First-principles data

formula; functional; C-H bond length in the transition state (breaking bond) [Å]; dTS(H-O), forming bond [Å]; ν‡ (magnitude of the imaginary frequency, fixed slab) [cm^-1]; net Bader charge of the adsorbate at the transition state [e]; zero-point energy contribution to the forward activation barrier [eV]
reaction CH2CH(CH2)O* + O* → CH2CH(CH)O* + OH* on the Rh(100) surface; rev-vdW-DF2; 1.43; 1.22; 1524; -1.19; -0.15